DFT results

| Formula | Space group | Functional | Incompressibility [GPa] |
|---|---|---|---|
| Hf2V2C3N | R-3m | PET-MAD-S 1.6 (machine-learned potential) | 234 |